Simulation summary

formula & space group & system & theory & remark & result \\
\hline
Sc$_2$CrMnCSi$_2$ & Cm, monoclinic & Cm configuration, 33% heteroatomic pairs & r2SCAN meta-GGA & doubtful & mass density 4.380 g/cm³; average nearest-neighbour interatomic distance 2.147 Å; unit cell dimension a 10.33 Å; b lattice parameter 10.74 Å; c-axis length 6.649 Å; conventional unit-cell parameter β 125.2 deg \\
AgCo$_5$Al$_6$ & Cmmm, orthorhombic & - & GGA-PBEsol & - & mass density 6.490 g/cm³; average nearest-neighbour interatomic distance 2.443 Å; unit cell dimension a 4.060 Å; b lattice parameter 12.20 Å; c-axis length 5.833 Å; average distance from the Ag site to its 8 nearest neighbors 2.583 Å \\
hafnium tritelluride & P4/nmm, tetragonal & - & r2SCAN meta-GGA & - & mass density 8.057 g/cm³; average nearest-neighbour interatomic distance 2.944 Å; unit cell dimension a 4.092 Å; c-axis length 13.82 Å; average distance from the Hf site to its 6 nearest neighbors 2.953 Å \\
Hf$_3$ZrFe$_4$ & I4/mmm, tetragonal & I4/mmm configuration, 50% heteroatomic pairs & r2SCAN meta-GGA & - & mass density 11.54 g/cm³; average nearest-neighbour interatomic distance 2.703 Å; unit cell dimension a 4.423 Å; c-axis length 25.01 Å \\
Hf$_5$CN$_4$ & R-3m, rhombohedral & - & r2SCAN meta-GGA & - & mass density 13.65 g/cm³; average nearest-neighbour interatomic distance 2.256 Å; unit cell dimension a 3.212 Å; c-axis length 39.23 Å; average distance from the Hf site to its 6 nearest neighbors 2.269 Å \\
Hf$_3$TiBi$_2$As$_2$ & P-6m2, hexagonal & - & r2SCAN meta-GGA & - & mass density 10.96 g/cm³; average nearest-neighbour interatomic distance 2.713 Å; unit cell dimension a 3.904 Å; c-axis length 26.43 Å \\
MnNi3 & P63/mmc & - & GGA-PBEsol & doubtful & mass density 8.928 g/cm³ \\
TaWAl10 & P312 & - & r2SCAN meta-GGA & - & mass density 5.665 g/cm³; average nearest-neighbour interatomic distance 2.753 Å; unit cell dimension a 4.908 Å; c-axis length 8.918 Å; average distance from the Ta site to its 12 nearest neighbors 2.809 Å \\
AgCdGaTe$_3$ & Cc, monoclinic & - & HSE06 hybrid DFT & - & mass density 5.750 g/cm³; average nearest-neighbour interatomic distance 2.679 Å; unit cell dimension a 7.861 Å; b lattice parameter 13.47 Å; c-axis length 7.861 Å; conventional unit-cell parameter β 110.9 deg \\
WS3 & P-421m & - & GGA-PBEsol & - & mass density 4.659 g/cm³; average nearest-neighbour interatomic distance 2.236 Å; unit cell dimension a 9.206 Å; c-axis length 4.710 Å; mean distance between the S site and its first-shell neighbors 2.299 Å \\
lutetium arsenate & P2$_1$/c, monoclinic & - & HSE06 hybrid DFT & - & mass density 8.083 g/cm³; average nearest-neighbour interatomic distance 1.860 Å; unit cell dimension a 7.204 Å; b lattice parameter 5.125 Å; c-axis length 7.110 Å; conventional unit-cell parameter β 100.7 deg \\
MnZnF4 & P1 & - & HSE06 hybrid DFT & not the ground state & mass density 4.413 g/cm³; average nearest-neighbour interatomic distance 2.038 Å; unit cell dimension a 7.114 Å; b lattice parameter 7.205 Å; c-axis length 7.532 Å \\
Ag$_4$TeF$_2$ & I4/mmm, tetragonal & - & HSE06+D3 & - & mass density 5.869 g/cm³; average nearest-neighbour interatomic distance 2.292 Å; unit cell dimension a 5.268 Å; c-axis length 12.18 Å; average distance from the Te site to its 6 nearest neighbors 2.622 Å \\
GeSnSTe & I-4m2, tetragonal & - & r2SCAN meta-GGA & - & mass density 5.591 g/cm³; average nearest-neighbour interatomic distance 2.809 Å; unit cell dimension a 5.962 Å; c-axis length 11.73 Å; average distance from the Ge site to its 6 nearest neighbors 2.969 Å \\
FeOI & P2/c, monoclinic & - & rVV10 & - & mass density 5.331 g/cm³; average nearest-neighbour interatomic distance 2.224 Å; unit cell dimension a 3.677 Å; b lattice parameter 8.964 Å; c-axis length 5.216 Å; conventional unit-cell parameter β 133.9 deg \\
Cd4STe3 & P-43m & - & r2SCAN meta-GGA & - & mass density 5.507 g/cm³; average nearest-neighbour interatomic distance 2.685 Å; unit cell dimension a 6.388 Å; average distance from the Cd site to its 4 nearest neighbors 2.769 Å \\